Task: estimate the r2SCAN ΔSCF on HSE06 geometries result for a Si atom (bonded to 3 Si at 2.35 to 2.39 Å and 1 As at 2.45 Å; bonded to the added As; 0.9 Å into the Si from the interface) at a Si dangling bond (backed by two O and one Si) with As in place of the Si (charge 0; 1.5 Å into the amorphous SiO2 from the interface) in a stack of SiO2 on (110) silicon (remark: atoms' shifts narrowly missed their lab check; one small model of the interface; the frozen core made Si's shifts 12% too large in test molecules).
Answer: binding-energy shift of the Si 2p photoemission line from its mean position in the defect-free Si interior -0.08 eV